Crystal; Space group; Theory; Result; experimental value
YSbO2S; P21/m, monoclinic; r2SCAN; "hole effective mass at 12° from the normal to the ab plane 0.43 m_0; hole mass along the b-axis 1.7 m_0; hole mass 12° off the a-axis 3.8 m_0"; -
SrThBr6; C2/m, monoclinic; r2SCAN+rVV10; "hole effective mass at 4° from the c axis 3.7 m_0; hole mass along the b-axis 3.7 m_0; mh* (4° from a*) 7.9 m_0"; -
MnSe2O5; Pbcn, orthorhombic; r2SCAN+U; "hole effective mass along the a axis 1.4 m_0; c-axis hole effective mass 1.6 m_0"; -
C7H5O2I; P21, monoclinic; r2SCAN+rVV10; "hole mass mh at 22 degrees from [10−1] 1.2 m_0; mh* (37° from a*) 6.1 m_0; hole mass along the b-axis 14 m_0"; -
BiCm3O3; C2/m, monoclinic; r2SCAN; "hole mass along the b-axis 0.11 m_0; hole mass mh at 5 degrees from [101] 5.7 m_0; hole mass mh at 3 degrees from [10−1] 9.4 m_0"; -
CsLiFe2I8; P-3, trigonal; r2SCAN+U+rVV10; "in-plane (ab) hole effective mass 3.4 m_0; c-axis hole effective mass 2.8 m_0"; -
MgSnVCl6; P-31c; r2SCAN+U; "in-plane (ab) hole effective mass 11 m_0; c-axis hole effective mass 42 m_0"; -
ZnO; -; r2SCAN; "in-plane (ab) hole effective mass 1.6 m_0; c-axis hole effective mass 2.7 m_0"; hole mass 0.59 m_e (wurtzite, in the basal plane, B valence band), hole mass 0.59 m_e (wurtzite, along c, A valence band)
Ca2TiSn2O8; C2/m, monoclinic; r2SCAN; "hole mass 7° off the a-axis 2.0 m_0; hole mass along the b-axis 3.1 m_0; hole effective mass at 7° from the normal to the ab plane 7.2 m_0"; -
KPbCl3; Cmcm, orthorhombic; r2SCAN+rVV10; "c-axis hole effective mass 0.65 m_0; hole mass along the b-axis 1.3 m_0; hole effective mass along the a axis 1.4 m_0"; -
PbCdZnO4; Imma, orthorhombic; r2SCAN; "hole effective mass along the a axis 0.88 m_0; hole mass along the b-axis 8.8 m_0; c-axis hole effective mass 17 m_0"; -
La2Fe2O3S2; I4/mmm, tetragonal; r2SCAN; in-plane (ab) hole effective mass 3.7 m_0; -
Li6NiCo(CO3)2(PO4)2; Pm; r2SCAN+U; hole mass 3° off the a-axis 44 m_0; -
TlBS2; R-3m, rhombohedral; r2SCAN; "in-plane (ab) hole effective mass 2.1 m_0; c-axis hole effective mass 3.5 m_0"; -
CuH; P63mc, hexagonal; r2SCAN; "in-plane (ab) hole effective mass 0.61 m_0; c-axis hole effective mass 0.39 m_0"; -
KAsF6; R-3, rhombohedral; r2SCAN; "in-plane (ab) hole effective mass 10 m_0; c-axis hole effective mass 19 m_0"; -
PdSe2; P21/c; r2SCAN+rVV10; "mh* (17° from a*) 0.30 m_0; hole effective mass at 17° from the c axis 2.6 m_0; hole mass along the b-axis 4.7 m_0"; -
Cs2Ag2PdBr6; C2/m; r2SCAN+rVV10; "hole mass along the b-axis 0.91 m_0; mh* (3° from a*) 1.5 m_0; hole effective mass at 3° from the c axis 4.5 m_0"; -
Fr2LiCoF6; C2/m; r2SCAN+U; "hole mass along the b-axis 5.8 m_0; hole mass 9° off the a-axis 14 m_0; hole effective mass at 9° from the normal to the ab plane 46 m_0"; -
Ba4LuSbO8; Cmmm, orthorhombic; r2SCAN; "hole mass along the b-axis 2.1 m_0; hole effective mass along the a axis 11 m_0; c-axis hole effective mass 12 m_0"; -
Na4ScPu3S8; R-3m, rhombohedral; r2SCAN; in-plane (ab) hole effective mass 36 m_0; -
Sr2CmRuO6; P21/c; r2SCAN; "hole effective mass at 12° from the c axis 1.1 m_0; hole mass along the b-axis 1.2 m_0; mh* (12° from a*) 1.4 m_0"; -
NaPaGeO5; C2/c, monoclinic; r2SCAN; "hole effective mass at 4° from the c axis 1.0 m_0; hole mass along the b-axis 3.7 m_0; mh* (4° from a*) 21 m_0"; -
CaGeSe2; Pmn21, orthorhombic; r2SCAN+rVV10; "c-axis hole effective mass 0.22 m_0; hole effective mass along the a axis 0.38 m_0; hole mass along the b-axis 25 m_0"; -